According to r2SCAN, substitutional germanium on the lanthanum site complexed with substitutional nitrogen on the oxygen site in A-type La₂O₃ (charge state 0, 4-coordinated O site, C1 but close to Cs symmetry) has a d(N–Ge) at the defect of 1.794 angstrom and a total magnetic moment (spin contribution) of 0 μ_B.